First-principles data

Crystal & Space group & Case & Theory & Remark & Result \\
\hline
C & Fd-3m & Mg on C's site, charge +1, 3 unpaired electrons, no free-carrier scattering, 1e20 defects/cm³ & HSE06 (partly with r²SCAN force constants) + T-matrix and Boltzmann transport & the same calculation in r2SCAN missed its lab check on dopants that give free carriers; leaves out scattering by the defect's spin or reorientation; from a small supercell, whose images affect the defect strongly & κ$_{L}$ reduction at 300 K 74 %; added lattice thermal resistivity Δ(1/κ$_{L}$) at 300 K 1.1 m K/kW \\
α-cristobalite SiO2(101) with 4.9 NH2 per nm² & - & band of the antisymmetric N-H stretch of weakly hydrogen-bonded NH2 bonded to Si (one mode per cell) at the reacting site before the step N-H* + SiMe3(NMe2) → N-SiMe3* + HNMe2, 1.6 nm² cell & rev-vdW-DF2 & not checked against measurements; one of several forms of this termination & absolute IR intensity A per cell (E-field perpendicular to the surface) 6.1 km/mol \\
F on O's site in amorphous InGaZnO4 of low density (5.53 g/cm³) & - & at an O site originally bonded to Zn at 1.96 Å, In at 2.05 Å, In at 2.07 Å & DFT-HSE06 & a learned potential made the glass; not checked against measurements; one site in one model & reaction energy E$_{r}$ for occupying the vacant O site from ½F$_{2}$ (charge state going from 0 to +1, electron chemical potential at the CBM, negative if downhill) -4.21 eV; reaction energy E$_{r}$ for occupying the vacant O site from ½F$_{2}$ (charge state going from +2 to +1, electron chemical potential at the CBM, negative if downhill) -5.17 eV \\
clean C54-type TiSi$_{2}$(001) in comparison with amorphous HfO$_{2}$ at a surface OH concentration of 6.7 per nm² & - & initial uptake of tetrakis(dimethylamido)hafnium after the inhibitor acetylacetone (enol) (100 Pa; a full layer wherever it stays), precursor partial pressure 10 Pa & transition-state theory on rev-vdW-DF2//r²SCAN+rVV10 (no better than guessing on published processes) & this method missed its lab check on sticking probabilities; first steps on ideal surfaces, not a film's selectivity; one patch of a glass that a learned potential made; the limits are for a further step that takes 1 s or no time; the slab has a lower form; this approach missed its lab check on selectivity; uptake on HfO2 may be too low & lower limit of lg(r_TiSi$_{2}$(001)/r_HfO$_{2}$) at 150 °C -8.4; lower limit of lg(r_TiSi$_{2}$(001)/r_HfO$_{2}$) at 250 °C -6.9; upper end of the estimated range of log10 of the TiSi$_{2}$(001)-to-HfO$_{2}$ uptake rate ratio at 150 °C -2.2; upper end of the estimated range of log10 of the TiSi$_{2}$(001)-to-HfO$_{2}$ uptake rate ratio at 250 °C 0.8 \\
p(2×2) asymmetric-dimer reconstruction of clean Si(100) & - & C atom (bonded to 2 H, N and C; one of 2 alike) of intact adsorbed HNEt2, θ = 0.85 nm⁻² & r²SCAN ΔSCF on r²SCAN+rVV10 geometries & not checked against measurements & core-level C 1s binding-energy shift (relative to C bonded to 2 H, N and C in gaseous HNEt2) 0.26 eV; initial-state part of the C 1s shift (relative to C bonded to 2 H, N and C in gaseous HNEt2) 2.19 eV; final-state (screening) part of the C 1s shift (relative to C bonded to 2 H, N and C in gaseous HNEt2) -1.93 eV \\
substrate-free 1L 2H-WSe$_{2}$ containing an intralayer H interstitial & - & - & rev-vdW-DF2 & - & favored charge state with the Fermi energy at the gap centre 1 e \\
GaN & - & vacancy-Si pair (v$_{Ga}$–Si$_{Ga}$), charge +1, spin 3/2, about C1 symmetry, nucleus: Ga with 4 N at 1.92 to 1.98 Å, 5.16 Å from the atom with the most spin & r²SCAN on HSE06 geometries & a state with opposed spins is lower; the ground state is unsure & ⁶⁹Ga quadrupolar coupling constant C$_{Q}$ -11.3 MHz; atomic spin population (Voronoi partitioning) -0.007 electrons \\
polar orthorhombic (Pca21) ZrO2 with Y on 6.25% of the cation sites and compensating vacancies on 1.56% of the O sites & - & clamped to the polar phase's (001) plane at +3% biaxial strain, in its own lowest orientation, one quasi-random Zr30Y2O63 cell & r²SCAN+rVV10 & - & Y effective coordination number 6.3; mean interatomic distance from Y to its bonded neighbors 2.280 Å; Zr effective coordination number 6.4; mean interatomic distance from Zr to its bonded neighbors 2.151 Å; O effective coordination number 3.2; mean interatomic distance from O to its bonded neighbors 2.156 Å \\
beta-Si$_{3}$N$_{4}$ & - & C-C pair (C$_{Si}$–C$_{N}$), charge 0, Cs symmetry, local vibrational mode: the highest of 3, in a phonon gap & DFT-r2SCAN & its lab check passed, but had no case like this; may lie within the host's longitudinal optical band & harmonic vibrational frequency 768 cm⁻¹; harmonic frequency with both ¹²C atoms of the defect replaced by ¹³C 765 cm⁻¹; harmonic LVM frequency for ¹⁵N instead of ¹⁴N at one nitrogen located 1.55 Å from the defect carbon 765 cm⁻¹ \\
Si-Si bond cleavage by aqueous HF in the SiH$_{2}$(OH)-Si(SiH$_{3}$)(GeH$_{3}$)$_{2}$ cluster model of SiGe & - & associative alternative to the lowest reaction path identified, at 1 M etchant with 3 more explicit waters & PBE0-D3(BJ)/SMD//B3LYP-D4 & this method missed its lab check & ΔG‡(25 °C, largest rise from reactants or any earlier minimum) 68.8 kJ mol⁻¹ \\
the reaction 1/2 [RhCl(PF3)2]2(g) + 1/6 SiH4(g) → Rh(s) + 2 PF3(g) + 1/6 SiCl2(g) + 2/3 HCl(g) & - & - & ωB97M(2) with measured sublimation enthalpies & the same calculation in ωB97M-V missed its lab check & reaction enthalpy ΔH at T = 298 K 1.07 eV \\
gas-phase reaction SiF4 → SiF3 + F & - & - & RPBE//PBE0-D3(BJ) & - & enthalpy change for the reaction at 298 K 630.9 kJ mol⁻¹ \\